Calculations on a neutral Nb-site vacancy (V_Nb) in rhombohedral Li2TaNbO6 (space group R3) (pure-element reservoirs, 40-atom supercell) with WC (remark: doubtful: it includes the strain energy of another functional's geometry) yield a defect formation enthalpy ΔHf of 17.52 eV. Calculations on a neutral C-on-Si antisite (site 3 of 4) in SnSi4C5 (space group R3m) (40-atom cell, from the pure elements) with GGA-PBEsol yield a defect formation enthalpy ΔHf of 4.45 eV. With PET-OMat-S (machine-learned potential), we obtain for a neutral Si vacancy in diamond cubic Si (space group Fd-3m) (32-atom cell, from the pure elements) a defect formation enthalpy ΔHf of 3.71 eV. In the lab, Si (Fd-3m) shows a vacancy formation energy of 3.6 eV (EPR). With SevenNet-l3i5 (machine-learned potential), we obtain for a neutral O-site vacancy (V_O) (next to 3 La, 3 Lu and 6 O) in trigonal La2Y2Lu2O9 (space group P3m1) (pure-element reservoirs, 45-atom supercell) a defect formation enthalpy ΔHf of 6.56 eV. With MACE-MPA-0 (machine-learned potential), we obtain for a neutral N-site vacancy (V_N) (site 1 of 2) in beta-Si3N4 (28-atom cell, Si-rich growth conditions) a defect formation enthalpy ΔHf of 2.75 eV. With MACE-MPA-0 (machine-learned potential), we obtain for a neutral Ge-site vacancy (V_Ge) in trigonal GeSi2C2Sn (space group P3m1) (pure-element reservoirs, 24-atom supercell) a defect formation enthalpy ΔHf of -0.03 eV. With DFT-LDA, we obtain for neutral Y on the In site (Y_In) in monoclinic YSc2InN4 (space group P2/m) (pure-element reservoirs, 32-atom supercell) (remark: doubtful: it includes the strain energy of another functional's geometry) a defect formation enthalpy ΔHf of -4.39 eV. Calculations on a neutral Se vacancy (site 4 of 4) in Pb2SnSe3 (space group P2/m) (24-atom cell, from the pure elements) with vdW-DF-C09 (remark: doubtful: it includes the strain energy of another functional's geometry) yield a defect formation enthalpy ΔHf of 2.32 eV. With GGA-PBEsol, we obtain for neutral Ga on the Al site (Ga_Al) in rhombohedral GaAlN2 (space group R3m) (pure-element reservoirs, 28-atom supercell) a defect formation enthalpy ΔHf of 1.72 eV. With GGA-PBEsol, we obtain for a neutral Si-site vacancy (V_Si) (next to 4 C) in tetragonal Si4C3Ge (space group P-4m2) (pure-element reservoirs, 32-atom supercell) (remark: doubtful) a defect formation enthalpy ΔHf of 4.20 eV. With PET-OMat-S (machine-learned potential), we obtain for a neutral In vacancy in InGaAl2N4 (space group P-42m) (32-atom cell, from the pure elements) a defect formation enthalpy ΔHf of 5.64 eV. With GGA-PBEsol, we obtain for a neutral interstitial H atom (H_i) in monoclinic GeSi2 (space group C2/m) (36-atom cell, Si-rich growth conditions) (remark: doubtful) a defect formation enthalpy ΔHf of 1.34 eV.